DFT results

r²SCAN predicts that orthorhombic CaMg5Sn2 [Immm] has a distance between the nearest magnesium and tin atoms of 2.87 Å and a distance between the nearest calcium and tin atoms of 3.33 Å.

r²SCAN+rVV10 predicts that hexagonal Ca6NiSb2 [P-62m] has a distance between the nearest calcium and nickel atoms of 3.01 Å and a distance between the nearest calcium and antimony atoms of 3.18 Å.

r²SCAN gives tetragonal CuLiO2Pu2Se2 [P-4m2] a distance between the nearest plutonium and oxygen atoms of 2.33 Å, a distance between the nearest copper and selenium atoms of 2.50 Å and a distance between the nearest lithium and selenium atoms of 2.50 Å.

r²SCAN+rVV10 gives rhombohedral CeNaTe2 [R-3m] a distance between the nearest cerium and tellurium atoms of 3.20 Å and a distance between the nearest sodium and tellurium atoms of 3.25 Å.

r²SCAN+rVV10 predicts that monoclinic CeF6Hg3Se2 [C2/m] has a distance between the nearest cerium and fluorine atoms of 2.19 Å and a distance between the nearest mercury and selenium atoms of 2.48 Å.

r²SCAN predicts that orthorhombic Cu3La4Pd [Pmm2] has a shortest Cu–Cu distance of 2.70 Å, a distance between the nearest palladium and copper atoms of 2.80 Å, a distance between the nearest lanthanum and copper atoms of 2.97 Å and a distance between the nearest lanthanum and palladium atoms of 3.06 Å.

r²SCAN+rVV10 predicts that monoclinic O3PoRa [P21/m] has a distance between the nearest polonium and oxygen atoms of 1.98 Å and a distance between the nearest radium and oxygen atoms of 2.78 Å.

r²SCAN+rVV10 predicts that Tl2BeSnSe4 [I-4] has a distance between the nearest beryllium and selenium atoms of 2.24 Å, a distance between the nearest tin and selenium atoms of 2.55 Å and a distance between the nearest thallium and selenium atoms of 3.22 Å.

r²SCAN+U predicts that monoclinic BrCr2O4P [P21/c] has a distance between the nearest phosphorus and oxygen atoms of 1.49 Å, a distance between the nearest chromium and oxygen atoms of 1.97 Å and a distance between the nearest chromium and bromine atoms of 2.58 Å.

r²SCAN+rVV10 gives BaSr2CaTe4 [P2/m] a distance between the nearest strontium and tellurium atoms of 3.28 Å, a distance between the nearest calcium and tellurium atoms of 3.29 Å and a distance between the nearest barium and tellurium atoms of 3.40 Å.

r²SCAN gives monoclinic K2O3Si [P21/c] a distance between the nearest silicon and oxygen atoms of 1.59 Å and a distance between the nearest potassium and oxygen atoms of 2.57 Å.

r²SCAN predicts that monoclinic BaCsO3Rh [C2/m] has a distance between the nearest rhodium and oxygen atoms of 1.88 Å, a distance between the nearest barium and oxygen atoms of 2.60 Å and a distance between the nearest cesium and oxygen atoms of 3.10 Å.

r²SCAN+rVV10 gives monoclinic Cl2I4K2Te [C2/m] a distance between the nearest tellurium and chlorine atoms of 2.56 Å, a distance between the nearest tellurium and iodine atoms of 2.94 Å and a distance between the nearest potassium and chlorine atoms of 3.17 Å.

r²SCAN+U gives monoclinic Ag2CaCl8Pu [P2/m] a distance between the nearest silver and chlorine atoms of 2.63 Å, a distance between the nearest plutonium and chlorine atoms of 2.63 Å and a distance between the nearest calcium and chlorine atoms of 2.66 Å.

r²SCAN+rVV10 predicts that Tl3CrU2S6 [C2/m] has a distance between the nearest chromium and sulfur atoms of 2.51 Å, a distance between the nearest uranium and sulfur atoms of 2.71 Å and a distance between the nearest thallium and sulfur atoms of 3.16 Å.

r²SCAN gives RbPdTeO6 [P312] a distance between the nearest tellurium and oxygen atoms of 1.94 Å, a distance between the nearest palladium and oxygen atoms of 1.98 Å and a distance between the nearest rubidium and oxygen atoms of 2.89 Å.

r²SCAN+rVV10 predicts that orthorhombic AlRb2Sb2Tl [Ibam] has a distance between the nearest aluminum and antimony atoms of 2.75 Å, a distance between the nearest thallium and antimony atoms of 3.37 Å and a distance between the nearest rubidium and thallium atoms of 3.63 Å.

r²SCAN+U gives monoclinic CoFe2(AsO4)2(OH)2·4H2O [P21/c] a distance between the nearest hydrogen and oxygen atoms of 0.97 Å, a distance between the nearest arsenic and oxygen atoms of 1.67 Å, a distance between the nearest iron and oxygen atoms of 1.98 Å and a distance between the nearest cobalt and oxygen atoms of 2.03 Å.

r²SCAN predicts that tetragonal B2Co5Ta2Zn [P4/mbm] has a distance between the nearest cobalt and boron atoms of 2.05 Å, a distance between the nearest cobalt and zinc atoms of 2.47 Å and a distance between the nearest tantalum and boron atoms of 2.47 Å.

r²SCAN+rVV10 predicts that C14H12N4O4 [Pc] has a distance between the nearest hydrogen and nitrogen atoms of 1.02 Å, a distance between the nearest carbon and hydrogen atoms of 1.08 Å, a distance between the nearest carbon and oxygen atoms of 1.23 Å, a distance between the nearest oxygen and nitrogen atoms of 1.23 Å, a distance between the nearest carbon and nitrogen atoms of 1.36 Å and a shortest C–C distance of 1.37 Å.

r²SCAN gives rhombohedral Cs4F8K3Na [R-3m] a distance between the nearest sodium and fluorine atoms of 2.58 Å, a distance between the nearest potassium and fluorine atoms of 2.67 Å and a distance between the nearest cesium and fluorine atoms of 2.92 Å.

r²SCAN+rVV10 predicts that Ba4TaP4 [P42/nmc] has a distance between the nearest tantalum and phosphorus atoms of 2.40 Å and a distance between the nearest barium and phosphorus atoms of 3.29 Å.

r²SCAN predicts that CoPd12Cu3 [P4/mmm] has a distance between the nearest cobalt and palladium atoms of 2.71 Å, a distance between the nearest palladium and copper atoms of 2.71 Å and a shortest Pd–Pd distance of 2.71 Å.

r²SCAN gives Ba2CuIrO6 [I4/m] a distance between the nearest iridium and oxygen atoms of 1.93 Å, a distance between the nearest copper and oxygen atoms of 1.98 Å and a distance between the nearest barium and oxygen atoms of 2.78 Å.